{"formula": "orthorhombic Sr2Si", "sg": "Pnma", "xc": "DFT-r2SCAN", "mean on site force constant (Sr) [N/m]": 57, "mean on site force constant (Si) [N/m]": 62}